DFT results

Crystal; Space group; System; Theory; Remark; Result
orthorhombic WTe2; -; structure optimized with r2SCAN, axes chosen so that c > b > a; PBEsol; "without dispersion, so weakly bound layers or chains may lie too far apart; its Fermi surface is small, so slight doping could change this greatly"; areal ballistic conductance for transport normal to the (111) plane 0.0528 ×10¹⁵ S/m²
SiO2(101) (α-cristobalite, single SiOH: 4.9 nm⁻²); -; "N atom (in C6H19AlN3; bonded to H, 2 C and Al; donating an H bond to O) of reacted Al(NMe2)3 (turned into C6H19AlN3 (with H from the slab, on O)), adsorbate coverage of 0.61 per nm²"; r2SCAN ΔSCF on r2SCAN+rVV10 geometries; "not checked against measurements; other products may be lower"; "Eb(N 1s) − Eb(1s of N bonded to 2 C and Al in gaseous Al(NMe2)3) 2.94 eV; initial-state part of the N 1s shift (relative to N bonded to 2 C and Al in gaseous Al(NMe2)3) 3.09 eV; final-state (screening) part of the N 1s shift (relative to N bonded to 2 C and Al in gaseous Al(NMe2)3) -0.15 eV"
cleavage of the Si–N bond of the silicon nitride cluster model Si(NH2)2F-NHSiH3 by HF in aqueous solution; -; 1 further explicit water, etchant at 1 mol/L, an alternative to the lowest path found, associative path; ωB97M-V/C-PCM//B3LYP-D4; "this method missed its lab check; ωB97M-V's Si-N barriers are far below those from measured etch rates"; Gibbs free energy barrier at 25 °C (largest rise from the reactants or any preceding minimum) 100.1 kJ/mol
AlSb; F-43m, cubic; Fe_Al at the (111) intrinsic stacking fault, net charge 0 e; r2SCAN; -; "Bader charge on Fe at the site closest to the fault plane 0.61 e; shortest interatomic distance from Fe at the site adjacent to the fault plane (closest site) 2.637 angstrom; Q_Bader(Fe), far from the fault 0.60 e; nearest-neighbor distance of Fe far from the fault 2.637 angstrom; relaxation volume Ω_rel in the bulk-like region distant from the fault -2.4 Å3"